Computed values

VFeCoGa (F-43m) was studied in PBEsol, where its volume equals 11.4 Å³ per atom.
AuF$_{6}$Rb (R$\bar{3}$m) was studied in PET-MAD-S 1.6 (machine-learned potential), where its volume equals 16.4 Å³ per atom.
ordered Rb$_{0.75}$K$_{0.25}$I (Cmmm) ((001) in-plane biaxial strain of -3%) was studied in WC, where its volume equals 45.7 Å³ per atom.
ZrVAg (P4/nmm) was studied in HSE06, where its volume equals 17.9 Å³ per atom.
Ta3NbV2C6 (P4mm) was studied in PET-OMat-S (machine-learned potential), where its volume equals 10.7 Å³ per atom.
Pd$_{2}$Pt (P$\bar{3}$m1) was studied in OFR2, where its volume equals 14.8 Å³ per atom.
Within MACE-MPA-0 (machine-learned potential), Zr3Hf2NbN6 (P3m1) is found to have a volume of 11.8 Å³ per atom.
AgCaO$_{4}$P (I$\bar{4}$) was studied in PBEsol, where its volume equals 16.3 Å³ per atom.
Within PET-OMAD-S (machine-learned potential), MgS$_{3}$Zn$_{2}$ (P3m1) (pressurized to 0.5 GPa) is found to have a volume of 20.1 Å³ per atom.
Within HSE06, AsGa$_{3}$InSb$_{3}$ (Pm) is found to have a volume of 28.8 Å³ per atom.
Within r2SCAN+rVV10, CoFe$_{2}$ (I4/mmm) (pressurized to 4 GPa) is found to have a volume of 11.2 Å³ per atom.
Within mBEEF, ordered PbGe$_{1.5}$Si$_{1.5}$ (Amm2) is found to have a volume of 25.6 Å³ per atom.